According to PET-MAD-S 1.6 (machine-learned potential), the (001) surface of TaNb4 [I4/m] (4.9 Å film) has an E$_{surf}$ of 2.56 J m⁻².
According to SevenNet-l3i5 (machine-learned potential), BaMn2Bi2 [P21/m] (remark: not the ground state; doubtful: it relaxed to a cell whose proportions differ from the given one's by over 8%) has a B$_{0}$ of 25 GPa.
According to r²SCAN, vanadium incorporated on the Ti sublattice in L12 TiIr$_{3}$ [Pm$\bar{3}$m, No. 221] (1 in every 8 substituted) has a DOS near E$_{F}$ (about ±0.4 eV) of 0.666 states/eV per atom.
At the r2SCAN+SOC level, Cd incorporated on the Sn sublattice (7-fold site) in Co$_{3}$Sn$_{7}$ [Im$\bar{3}$m, No. 229] (1 in every 28 substituted) (remark: doubtful: it includes the strain energy of another functional's geometry) shows a ΔE$_{sub}$ of -0.10 eV.